DFT results

A substitutional Rh dopant (RhTi) (11-fold site) in hexagonal titanium (P6/mmm, hexagonal) (1 out of 36) was studied in DFT (PBEsol), where its near-Fermi-level density of states (DOS, window half-width ≈ 0.4 eV) equals 1.204 states/eV per atom.

Within DFT (r2SCAN), neutral antisite Al on the Rh sublattice (AlRh) in rhombohedral Hf2RhAl3 (R-3m, rhombohedral) (simulation box of 24 atoms) is found to have a near-Fermi-level density of states (DOS, window half-width ≈ 0.4 eV) of 0.660 states/eV per atom.

Pd3AuSb8 (R-3) was studied in DFT (r2SCAN), where its near-Fermi-level density of states (DOS, window half-width ≈ 0.4 eV) equals 0.331 states/eV per atom.

Ca2Pt3CuAs4 (P-4m2) was studied in OFR2, where its near-Fermi-level density of states (DOS, window half-width ≈ 0.4 eV) equals 0.350 states/eV per atom.

An Ir dopant on a Pt site (IrPt) in A15 Mo3Pt (Pm-3n, cubic) (x_Ir = 25%) was studied in SOGGA (remark: doubtful), where its near-Fermi-level density of states (DOS, window half-width ≈ 0.4 eV) equals 1.009 states/eV per atom.

Within BEEF-vdW, a neutral Fe-on-Hf antisite (next to 7 Co and 1 Fe) in Hf3FeCo2 (P-3m1) (36-atom cell) is found to have a near-Fermi-level density of states (DOS, window half-width ≈ 0.4 eV) of 0.675 states/eV per atom, an electron spin polarization in an energy window around EF of 17.96 %, a net spin magnetization integrated over the cell of 15.85 μB and a maximum site-projected spin moment of 2.978 μB.

monoclinic ordered Ba0.5Sr1.5Cu (C2/m, monoclinic) was studied in DFT (LDA), where its near-Fermi-level density of states (DOS, window half-width ≈ 0.4 eV) equals 0.706 states/eV per atom.

rhombohedral La8As3P3N (R-3m, rhombohedral) was studied in hybrid DFT (HSE06), where its near-Fermi-level density of states (DOS, window half-width ≈ 0.4 eV) equals 0.488 states/eV per atom.

A Hf dopant on a U site (HfU) in cubic UNi4Zn (F-43m, cubic) (1 out of 4) was studied in DFT (r2SCAN), where its near-Fermi-level density of states (DOS, window half-width ≈ 0.4 eV) equals 0.977 states/eV per atom.

Within DFT (PBEsol), a Sr dopant on an Yb site (Sr(Yb)) in tetragonal ytterbium orthovanadate (I4_1/amd, tetragonal) (1 out of 6) (remark: 4f moments left out) is found to have a near-Fermi-level density of states (DOS, window half-width ≈ 0.4 eV) of 0.458 states/eV per atom, a net spin magnetization integrated over the cell of 0.001 μB and a maximum site-projected spin moment of 0.000 μB.

Within DFT (r2SCAN), cubic ZrRu3C (Pm-3m, cubic) is found to have a near-Fermi-level density of states (DOS, window half-width ≈ 0.4 eV) of 0.314 states/eV per atom.

P substituting for S (3-fold site) in Bi3S4 (R-3m) (1 in 16) was studied in HISS, where its near-Fermi-level density of states (DOS, window half-width ≈ 0.4 eV) equals 0.262 states/eV per atom.

Within AM05, Cs2WOBr2Cl3 (Fmm2) (remark: doubtful: the average over energy may be far from the value at the Fermi level itself, and can even change the other way) is found to have a near-Fermi-level density of states (DOS, window half-width ≈ 0.4 eV) of 0.284 states/eV per atom.

A Si dopant on a Ge site (SiGe) in tetragonal BaIrGe (P4/nmm, tetragonal) (1 out of 16) was studied in DFT (r2SCAN), where its near-Fermi-level density of states (DOS, window half-width ≈ 0.4 eV) equals 0.537 states/eV per atom.

A N dopant on a S site (NS) (site 2 of 2) in trigonal TaW3S2Se6 (P3m1, trigonal) (1 out of 6) was studied in rMS-RPBEl, where its near-Fermi-level density of states (DOS, window half-width ≈ 0.4 eV) equals 0.256 states/eV per atom.

Within DFT (PBEsol), a Pb dopant on an In site (PbIn) (6-fold site) in rhombohedral In3Bi3S8 (R-3m, rhombohedral) (1 out of 6) is found to have a near-Fermi-level density of states (DOS, window half-width ≈ 0.4 eV) of 0.204 states/eV per atom.

Within hybrid DFT (HSE06), tetragonal V3Cr2 (I4/mmm, tetragonal) is found to have a near-Fermi-level density of states (DOS, window half-width ≈ 0.4 eV) of 0.948 states/eV per atom.

Within DFT (PBEsol), CaMo6Se8 (R-3) is found to have a near-Fermi-level density of states (DOS, window half-width ≈ 0.4 eV) of 0.443 states/eV per atom.

orthorhombic Y3Co (Pnma, orthorhombic) was studied in hybrid DFT (HSE06), where its near-Fermi-level density of states (DOS, window half-width ≈ 0.4 eV) equals 0.811 states/eV per atom.

A neutral vacant Ga site (VGa) in orthorhombic MnGa2SbO8 (Cmmm, orthorhombic) (simulation box of 24 atoms) was studied in DFT (PBEsol), where its near-Fermi-level density of states (DOS, window half-width ≈ 0.4 eV) equals 0.480 states/eV per atom, its electron spin polarization in an energy window around EF equals 32.87 %, its net spin magnetization integrated over the cell equals 1.454 μB and its maximum site-projected spin moment equals 1.075 μB.

A F dopant on an O site (FO) in hexagonal Bi3Se3O (P6_3/m, hexagonal) (1 out of 4) was studied in DFT (PBEsol) (remark: doubtful), where its near-Fermi-level density of states (DOS, window half-width ≈ 0.4 eV) equals 0.392 states/eV per atom.

Within hybrid DFT (HSE06), monoclinic Ta8Nb3 (C2/m, monoclinic) is found to have a near-Fermi-level density of states (DOS, window half-width ≈ 0.4 eV) of 1.120 states/eV per atom.

Within DFT (PBEsol), a neutral vacant Y site (VY) in tetragonal Y2PdCu3Ga4 (P-4m2, tetragonal) (simulation box of 30 atoms) is found to have a near-Fermi-level density of states (DOS, window half-width ≈ 0.4 eV) of 0.482 states/eV per atom.

tetragonal La2Pd3AgP4 (P-4m2, tetragonal) was studied in DFT (PBEsol), where its near-Fermi-level density of states (DOS, window half-width ≈ 0.4 eV) equals 0.342 states/eV per atom, its shear modulus (VRH average) equals 50.32 GPa, its E_VRH equals 133.8 GPa, its C11 equals 192.3 GPa, its C12 equals 95.82 GPa and its C13 equals 100.3 GPa.

Within HSEsol, tetragonal Ca2AgIn8 (P4/mmm, tetragonal) is found to have a near-Fermi-level density of states (DOS, window half-width ≈ 0.4 eV) of 0.366 states/eV per atom.

A neutral vacant Ti site (VTi) in trigonal TiMnTe4 (P-3m1, trigonal) (simulation box of 24 atoms) was studied in r²SCAN+rVV10, where its near-Fermi-level density of states (DOS, window half-width ≈ 0.4 eV) equals 0.465 states/eV per atom, its electron spin polarization in an energy window around EF equals 20.99 %, its net spin magnetization integrated over the cell equals 11.85 μB and its maximum site-projected spin moment equals 3.628 μB.

Within DFT (PBEsol), neutral antisite Ge on the Pd sublattice (GePd) (site 2 of 4) in tetragonal Zr2Pd9Ge (P4/mmm, tetragonal) (simulation box of 24 atoms) is found to have a near-Fermi-level density of states (DOS, window half-width ≈ 0.4 eV) of 0.495 states/eV per atom.

Within WC, monoclinic V4Ga2BC (Pm, monoclinic) is found to have a near-Fermi-level density of states (DOS, window half-width ≈ 0.4 eV) of 0.511 states/eV per atom.

LaN2 (I4/mmm) was studied in vdW-DF-cx, where its near-Fermi-level density of states (DOS, window half-width ≈ 0.4 eV) equals 0.585 states/eV per atom.

Within r²SCAN+rVV10, orthorhombic Sc3PdO (Cmcm, orthorhombic) is found to have a near-Fermi-level density of states (DOS, window half-width ≈ 0.4 eV) of 0.749 states/eV per atom.

Within vdW-DF-cx, Cu2ZnSnO4 (Pmm2) is found to have a near-Fermi-level density of states (DOS, window half-width ≈ 0.4 eV) of 0.480 states/eV per atom and a maximum site-projected spin moment of 0.002 μB.

Neutral antisite Se on the Ti sublattice (SeTi) (site 1 of 2) in hexagonal Ti4SnC2Se (P-6m2, hexagonal) (simulation box of 32 atoms) was studied in vdW-DF2, where its near-Fermi-level density of states (DOS, window half-width ≈ 0.4 eV) equals 0.489 states/eV per atom.